Computed values

Crystal; Symmetry; observed; Method; E_form [eV per atom]
tetragonal BaAgSi3; I4mm, No. 107; -; AM05; -0.32
tetragonal Be2ZnCdSe4; I-4, No. 82; -; r²SCAN+D4; -0.85
monoclinic LaS2; C2/m, No. 12; LaS2 (phase not stated): formation enthalpy -156.7 kcal/mol, or -2.265 eV/atom (298 K); DFT-PBEsol; -1.89
tetragonal Y2ZnGa3Al4; P-4m2, No. 115; -; DFT-r2SCAN; -0.40
cubic Y6InBiO2; Fm-3m, No. 225; -; MS-B86bl; -1.37
rhombohedral AuInSe2; R3m, No. 160; -; LAK; -0.22
Zn5In2S8; I-4m2; -; PET-OMAD-S (machine-learned potential); -0.72
trigonal BaMgO2; P3121, No. 152; -; DFT-HSE06; -2.63